{"compound": "TaRu₂Fe", "space_group": "Fm3̄m", "system": "neutral Ru-on-Ta antisite defect (Ru(Ta)), 32 atoms per supercell", "method": "WC", "DOS near EF (about ±0.4 eV) [states/eV per atom]": 0.869, "spin polarization P close to the Fermi level [%]": -19.89, "net spin magnetisation per cell [Bohr magnetons]": 34.68, "maximum local spin moment [Bohr magnetons]": 3.166}
{"compound": "BeNi₂Si", "space_group": "P4/mmm", "system": "neutral Ni-on-Si antisite defect (Ni(Si)), 32 atoms per supercell", "method": "MGGAC", "DOS near EF (about ±0.4 eV) [states/eV per atom]": 0.470}
{"compound": "Ba₃Au₂Zn₂P₄", "space_group": "P3̄m1", "system": "neutral Au vacancy (V(Au)), 33 atoms per supercell", "method": "r²SCAN", "DOS near EF (about ±0.4 eV) [states/eV per atom]": 0.095}
{"compound": "V₁₃Cr₃", "space_group": "Amm2", "system": "neutral vanadium-on-Cr antisite defect (next to 1 Cr and 7 V), 32 atoms per supercell", "method": "HSE06", "DOS near EF (about ±0.4 eV) [states/eV per atom]": 1.068}
{"compound": "IrCoCu₂Al₆", "space_group": "P3m1", "method": "HSE06", "DOS near EF (about ±0.4 eV) [states/eV per atom]": 0.203, "arithmetic mean of the Voigt and Reuss shear moduli [GPa]": 84.29, "modulus of elasticity (Hill average) [GPa]": 209.3, "stiffness matrix element C11 [GPa]": 243.8, "stiffness matrix element C12 [GPa]": 93.66, "stiffness matrix element C13 [GPa]": 58.47}
{"compound": "Ti₆PtSn₂", "space_group": "P6̄2m", "system": "neutral Sn vacancy (V(Sn)), 27 atoms per supercell", "method": "GGA-PBEsol", "DOS near EF (about ±0.4 eV) [states/eV per atom]": 1.222}
{"compound": "CoPdAs6", "space_group": "C2/m", "system": "Ge substituting for As (site 3 of 4), 1 in 24", "method": "r²SCAN", "DOS near EF (about ±0.4 eV) [states/eV per atom]": 0.341}
{"compound": "purple plague (AuAl₂)", "system": "Sn substitutional on Au (Sn(Au)), 7.69% Sn-doped", "method": "HSE06", "DOS near EF (about ±0.4 eV) [states/eV per atom]": 0.229}
{"compound": "Ta4SeS7", "space_group": "R3m", "method": "LDA", "DOS near EF (about ±0.4 eV) [states/eV per atom]": 0.461}
{"compound": "magnetite (Fe3O4)", "space_group": "Fd-3m", "system": "Br substituting for O, 1 in 16", "method": "r²SCAN", "DOS near EF (about ±0.4 eV) [states/eV per atom]": 0.462, "spin polarization P close to the Fermi level [%]": -99.81, "net spin magnetisation per cell [Bohr magnetons]": 55, "maximum local spin moment [Bohr magnetons]": 3.973}
{"compound": "LaHf₂Zn₉", "space_group": "R3̄m", "system": "neutral Hf vacancy (V(Hf)), 36 atoms per supercell", "method": "GGA-PBEsol", "DOS near EF (about ±0.4 eV) [states/eV per atom]": 0.564}
{"compound": "TiVC", "space_group": "I4̄2d", "method": "r²SCAN", "DOS near EF (about ±0.4 eV) [states/eV per atom]": 0.521}
{"compound": "FeCo₄Pd₃B₈", "space_group": "P1", "method": "r²SCAN", "DOS near EF (about ±0.4 eV) [states/eV per atom]": 0.356}
{"compound": "ZrMo3S8", "space_group": "P-6m2", "method": "r2SCAN+D3(BJ)", "DOS near EF (about ±0.4 eV) [states/eV per atom]": 0.137}
{"compound": "Y₅Zn₂Bi", "space_group": "I4/mcm", "system": "Zr substitutional on Y (Zr(Y)) (14-fold site), 1-in-20 replacement", "method": "r²SCAN", "DOS near EF (about ±0.4 eV) [states/eV per atom]": 0.846}
{"compound": "Ca₂Pd₄SnGe₃", "space_group": "C222", "system": "Al substitutional on Ge (Al(Ge)) (4-fold site), 1-in-9 replacement", "method": "LDA", "DOS near EF (about ±0.4 eV) [states/eV per atom]": 0.468}
{"compound": "BaAuIn₃", "space_group": "Fmm2", "method": "r²SCAN", "DOS near EF (about ±0.4 eV) [states/eV per atom]": 0.407}
{"compound": "4Hc-TaSe₂", "space_group": "P6₃mc", "method": "BEEF-vdW", "DOS near EF (about ±0.4 eV) [states/eV per atom]": 0.670}
{"compound": "Mg₃Y₃Cu₂Zn", "space_group": "P31m", "system": "Ni substitutional on Cu (Ni(Cu)), 1-in-6 replacement", "method": "r²SCAN", "DOS near EF (about ±0.4 eV) [states/eV per atom]": 0.725}
{"compound": "Cs2MoBr6", "space_group": "Fm-3m", "system": "S substituting for Br, 1 in 24", "method": "r2SCAN+rVV10", "DOS near EF (about ±0.4 eV) [states/eV per atom]": 0.249, "spin polarization P close to the Fermi level [%]": 99.07, "net spin magnetisation per cell [Bohr magnetons]": 7, "maximum local spin moment [Bohr magnetons]": 1.634}
{"compound": "TiMoGe4", "space_group": "C2/m", "system": "V substituting for Ti, 1 in 6", "method": "optB88-vdW", "DOS near EF (about ±0.4 eV) [states/eV per atom]": 0.390}
{"compound": "FeNi2", "space_group": "P-62m", "system": "Co substituting for Fe (site 1 of 2), 1 in 9", "method": "GGA-PBEsol", "DOS near EF (about ±0.4 eV) [states/eV per atom]": 0.994, "spin polarization P close to the Fermi level [%]": -42.57, "net spin magnetisation per cell [Bohr magnetons]": 33.81, "maximum local spin moment [Bohr magnetons]": 2.662}
{"compound": "In₄SbSe₃", "space_group": "I4/mmm", "system": "neutral Sb-on-Se antisite defect (Sb(Se)) (site 2 of 2), 32 atoms per supercell", "method": "r2SCAN+SOC", "DOS near EF (about ±0.4 eV) [states/eV per atom]": 0.302}
{"compound": "Ti2VSi6", "space_group": "C222", "method": "HSE06", "DOS near EF (about ±0.4 eV) [states/eV per atom]": 0.276}
{"compound": "Mn23C6", "space_group": "Fm-3m", "system": "Ge substituting for C, 1 in 6", "method": "r²SCAN", "remark": "doubtful", "DOS near EF (about ±0.4 eV) [states/eV per atom]": 0.752, "spin polarization P close to the Fermi level [%]": -7.16, "net spin magnetisation per cell [Bohr magnetons]": 12.37, "maximum local spin moment [Bohr magnetons]": 3.162}
{"compound": "Cr2TiW2N5", "space_group": "P3m1", "method": "HSE06", "DOS near EF (about ±0.4 eV) [states/eV per atom]": 0.499}
{"compound": "ScTiCu₄GaAl", "space_group": "P4/mmm", "method": "GGA-PBEsol", "DOS near EF (about ±0.4 eV) [states/eV per atom]": 0.316}
{"compound": "RuPdSb", "space_group": "F-43m", "method": "LDA", "DOS near EF (about ±0.4 eV) [states/eV per atom]": 0.607}
{"compound": "TaNbW₂Se₈", "space_group": "P3m1", "system": "vanadium substitutional on W (site 2 of 2), 1-in-8 replacement", "method": "rVV10", "DOS near EF (about ±0.4 eV) [states/eV per atom]": 0.494}
{"compound": "Ca₂Cu₃Zn", "space_group": "Fmmm", "method": "r2SCAN+D3(BJ)-ATM", "DOS near EF (about ±0.4 eV) [states/eV per atom]": 0.433}
{"compound": "Co2Ni2GeSi3", "space_group": "Pm", "method": "HSE06", "DOS near EF (about ±0.4 eV) [states/eV per atom]": 0.176}
{"compound": "Pt₂Si", "space_group": "I4/mmm", "method": "HSE06", "DOS near EF (about ±0.4 eV) [states/eV per atom]": 0.211}